Simulation summary

We ran r2SCAN meta-GGA on FeNiGa6 in Pmn21 (remark: doubtful: it includes the strain energy of another functional's geometry) and found that its ΔHf is -0.2 eV/atom. We ran r2SCAN meta-GGA on Hf3Ir3Co3AlIn2 in Imm2, no. 44 and found that its ΔHf is -0.7 eV/atom. When Mn4GeS8 in F-43m, no. 216 is calculated with r2SCAN meta-GGA, the ΔHf is -0.7 eV/atom. We ran DFT (PBEsol) on Ca3Ag3AsP2 in P-6, no. 174 and found that its ΔHf is -0.8 eV/atom. When La5AgZn4 in P4/mmm, no. 123 is calculated with DFT-LDA (remark: doubtful: it includes the strain energy of another functional's geometry), the ΔHf is -0.3 eV/atom. We ran r2SCAN meta-GGA on InAl4PAs4 in Cm, no. 8 and found that its ΔHf is -0.6 eV/atom. We ran HSE06 hybrid DFT on Au3ZnSn3 in R-3, no. 148 (remark: doubtful: it includes the strain energy of another functional's geometry) and found that its ΔHf is 0.0 eV/atom. When Ba2CaSeO6 in Fm-3m, no. 225 is calculated with r2SCAN meta-GGA, the ΔHf is -2.4 eV/atom.